Simulation summary

1. low-density a-InGaZnO4 (ρ = 5.53 g/cm³), O atom (bonded to 1 Ga and 2 Zn; 3.07 Å from the defect) at an O vacancy (charge 0; the missing O was bonded to 2 In and 1 Ga; nearest metals Ga at 1.8 Å, In at 1.8 Å, In at 2.7 Å, Ga at 2.9 Å and Zn at 3.3 Å): HSE06 on r2SCAN geometries (remark: such values missed their lab check; a learned potential made the glass) quadrupole coupling C_Q of ¹⁷O 4.84 MHz